Computed values

| formula | symmetry | case | theory | remark | result |
|---|---|---|---|---|---|
| Cu2HgPbSe4 | I-42m | - | DFT-HSE06 | - | formation energy -0.30 eV per atom |
| ordered K0.4Li0.6I | C2/m | +1.8% shear strain between [001] and [010] | DFT-HSE06 | - | calculated smallest direct gap 4.911 eV; energy relative to the unstrained cell 0.234 meV/atom; shear stress 0.117 GPa |
| Si4SeS5O2 | P1 | - | DFT-r2SCAN | - | hole mass (harmonic mean over directions) 1.638 m_e; highest zone-centre vibration of the computed cell 1033 cm⁻¹; energy of mixing from Si2S3O and Si2Se3O in the C2 structure 2.115 meV/atom |
| ZnPtO3 | R3c | - | DFT-PBEsol | - | hole mass (harmonic mean over directions) 1.845 m_e; shear modulus (Hill average) 80.32 GPa; Young's modulus (Hill average) 214.0 GPa; elastic constant C11 353.7 GPa; elastic constant C12 187.5 GPa; elastic constant C13 168.6 GPa |
| CuAu-I Ga0.5Al0.5As | - | -2.25% biaxial strain in the (100) plane | GLLB-SC | - | calculated smallest direct gap 1.610 eV |
| Hf2PdN | P63/mmc | - | DFT (LDA) | doubtful: it includes the strain energy of another functional's geometry | formation energy -1.29 eV per atom |
| Zn2SnSiAsP3 | P1 | - | DFT-PBEsol | - | highest zone-centre vibration of the computed cell 452.2 cm⁻¹; energy of mixing from Zn2SnSiAs4 and Zn2SnSiP4 in the I-4 structure 3.069 meV/atom |
| Zr2AuZn | Cmmm | - | r2SCAN+rVV10 | - | density of states within about 0.2 eV of the Fermi level 0.794 states/eV per atom; mean Fermi velocity 4.994 10⁵ m/s |